Simulation summary

an optimally tuned hybrid (PBE-based) run on monoclinic Sr2Ti3O8 (C2/m) finished: SR exact-exchange weight from optimal tuning = 22.9 %, spread of the Wannier function used for tuning = 1.21 Å²
an optimally tuned hybrid (PBE-based) run on trigonal BiTeI (P3m1) finished: SR exact-exchange weight from optimal tuning = 21.9 %, spread of the Wannier function used for tuning = 4.98 Å²